Computed values

Rb3CrF6 (space group Fm-3m) was studied in HSE, where its heat of formation equals -3.00 eV/atom. A (100) film of CuNb2O6 (about 11 Å thick (on the ordered crystal's own axes), with Se for the outermost O) was studied in HSE, where its theoretical bandgap energy equals 0.00 eV. Ag2Ga2SeTe3 (space group C2) was studied in AM05, where its reciprocal of the direction-averaged inverse hole effective mass equals 0.096 mₑ. The (100) surface of BaMn2PAs (space group I4mm) (7.6 Å film) was studied in HSE (remark: doubtful: it includes the strain energy of another functional's geometry), where its specific surface energy equals 0.87 J/m^2. C1 P1 Zr3 (space group Cmcm) was studied in r²SCAN, where its V/N equals 16.7 Å³/atom. Within PBEsol+D3(BJ), the Sn_Sb defect in ordered InP₀.₅As₀.₂₅Sb₀.₂₅ (space group P-4m2) (1 in 4) (remark: doubtful) is found to have a total spin moment m_s of the cell of 0.241 Bohr magnetons and a largest atomic spin magnetic moment of 0.074 Bohr magnetons. The Na_Ta defect in nickel tantalate (space group P4₂/mnm) (1 in 8) was studied in DD-RSH-CAM, where its theoretical maximum bandgap in the neighbourhood of the Fermi energy equals 1.696 eV, its theoretical occupied-unoccupied gap equals 1.583 eV, its total spin moment m_s of the cell equals 4 Bohr magnetons and its largest atomic spin magnetic moment equals 1.512 Bohr magnetons. Ge2 Mn2 Zr1 (100) (space group I4/mmm) (7.5 Å film) was studied in GGA-PBEsol, where its specific surface energy equals 2.23 J/m^2. Within r²SCAN, Cu substituting for Ge in BaGa2Ge2 (space group P-3m1) (8.33% Cu) is found to have a density of electronic states g(E) within roughly 0.4 eV on either side of the Fermi level of 0.251 states/eV per atom. Within r²SCAN, In1 La1 Y2 (space group I-4m2) is found to have a density of electronic states g(E) within roughly 0.2 eV on either side of the Fermi level of 1.214 states/eV per atom and a mean magnitude of the group velocity on the Fermi surface of 2.553 10⁵ m/s. The Co_Ni defect in Cu2 Ni3 Y1 (space group P6/mmm) (1 in 18) was studied in r²SCAN, where its density of electronic states g(E) within roughly 0.4 eV on either side of the Fermi level equals 0.725 states/eV per atom, its spin polarization near the Fermi level equals -14.16 %, its total spin moment m_s of the cell equals 3.02 Bohr magnetons and its largest atomic spin magnetic moment equals 1.784 Bohr magnetons. Within rVV10, a (110)-oriented slab of As4 W5 (about 14 Å thick) is found to have a vacuum work function of 4.29 eV.